Simulation summary

Hg substituting for Al in FeCoAl2 (P4/mmm) (under +2.25% of biaxial strain in the (001) plane, 25% Hg) was studied in DFT (PBEsol), where its electronic density of states near the Fermi level (within about 0.4 eV) equals 0.948 states/eV per atom, its spin polarisation in the vicinity of the Fermi level equals -41.97 %, its M_tot per cell equals 2.188 μ_B and its largest local spin magnetic moment μ_spin equals 1.145 μ_B.

Al substituting for Ga (next to 3 P) in rhombohedral Ga3B2P3Sb2 (R3m) (16.7% Al doping) was studied in r2SCAN+SOC, where its electronic density of states near the Fermi level (within about 0.4 eV) equals 0.114 states/eV per atom.

Ge substituting for Al in BaMgPdAl (R3m) (1 in 8) was studied in MS-PBEl, where its electronic density of states near the Fermi level (within about 0.4 eV) equals 0.687 states/eV per atom.

Within HSEsol, a neutral Al-on-As antisite defect (next to 6 In) in rhombohedral In3AlAs4 (R-3m) (32-atom simulation cell) is found to have an electronic density of states near the Fermi level (within about 0.4 eV) of 0.342 states/eV per atom.

Within r2SCAN+SOC, a neutral Ta vacancy (3-fold site) in hexagonal Ta3GaC2 (P6_3/mmc) (48-atom simulation cell) is found to have an electronic density of states near the Fermi level (within about 0.4 eV) of 0.255 states/eV per atom.

A neutral Pt vacancy (site 2 of 4) in HfMn2Pt9 (P4/mmm) (24-atom cell) was studied in hybrid DFT (HSE06), where its electronic density of states near the Fermi level (within about 0.4 eV) equals 0.505 states/eV per atom, its spin polarisation in the vicinity of the Fermi level equals 12.92 %, its M_tot per cell equals 18.27 μ_B and its largest local spin magnetic moment μ_spin equals 4.428 μ_B.

monoclinic Mg3La4Co2 (P2/m) was studied in MS-PBEl, where its electronic density of states near the Fermi level (within about 0.4 eV) equals 0.905 states/eV per atom.

Within DFT (r2SCAN), a neutral Zr vacancy in cubic ZrTaCo4 (F-43m) (24-atom simulation cell) is found to have an electronic density of states near the Fermi level (within about 0.4 eV) of 1.036 states/eV per atom, a spin polarisation in the vicinity of the Fermi level of -26.32 % and a largest local spin magnetic moment μ_spin of 1.785 μ_B.